- AgLuK2I6 (space group Fm-3m): PET-OMat-S (machine-learned potential) atomic volume 43.2 Å3/atom
- ZrMo2O8, sheet, +2% biaxial strain in its plane: PBE strain energy 4.925 meV/atom, avg. in-plane σ2D (tension > 0) 1.586 N/m
- 2H-AlP: HSE06 calculated band gap 2.67 eV [lab value: AlP (F-43m): band gap = 2.45 eV (300 K, indirect)]
- In5Ag4Au3 (space group Cm), -0.75% isotropic strain within the (010) plane: PBEsol mean density of states in a window of roughly ±0.4 eV centred on EF 0.280 states/eV per atom, mean in-plane stress σ∥ (positive = tensile) -1.036 GPa
- TaCuO3 (space group R-3c): PBEsol (remark: doubtful) hole effective mass mh* harmonically averaged over directions 2.528 m0
- GeBi2SeTe3 (space group Imm2): PW91 (remark: doubtful: the gap is so narrow that the bands may be crossed or inverted) calculated Eg (direct) 0.124 eV
- Ge4Si (space group I-4m2): PBEsol min. optical phonon freq. at Γ (imag. as negative) 63.07 cm-1
- Ni2B (space group I4/mcm), -1% biaxial strain in the (100) plane: PET-OMAD-S (machine-learned potential) strain energy 2.108 meV/atom, mean in-plane stress σ∥ (positive = tensile) -3.953 GPa
- CoScCsF6 (space group Imma): PBE+U a 7.513 Å, lattice constant b 7.725 Å, cell length c 10.88 Å
- W2TeO9 (space group Cm): PBEsol (remark: doubtful: it includes the strain energy of another functional's geometry) E_f -1.76 eV per atom
- Al2AsPO8 (space group P222), -2.4% isotropic strain within the (100) plane: PBE+D3(BJ) longest P–neighbour distance in the first coordination sphere 1.571 Å, out-of-plane strain ε⊥ for the (100) orientation 0.165 %
- Zn2NiPd (space group P4/mmm), under uniaxial strain of +1.6% in the [110] direction: PBE mean density of states in a window of roughly ±0.2 eV centred on EF 0.388 states/eV per atom, ⟨vF⟩ 6.158 10⁵ m/s, strain energy 1.423 meV/atom, uniaxial stress (+ tensile, − compressive) 2.421 GPa
- NiCoFe2 (space group P4/mmm), under uniaxial strain of -0.75% in the [100] direction: rev-vdW-DF2 DOS(EF) 1.176 states/eV per atom, ⟨vF⟩ 2.879 10⁵ m/s, spin polarization around the Fermi energy -30.15 %, largest atomic spin magnetic moment 2.455 Bohr magnetons
- NaMoO2 (space group R-3m), +2.4% biaxial strain in the (0001) plane: r2SCAN mean density of states in a window of roughly ±0.2 eV centred on EF 0.296 states/eV per atom, ⟨vF⟩ 6.164 10⁵ m/s
- InSbSe3, 2D sheet: HSEsol calculated band gap 1.18 eV
- AlGa2As3 (space group P3m1), P3m1 configuration, 17% heteroatomic pairs: PET-MAD-S 1.6 (machine-learned potential) E_f -0.49 eV per atom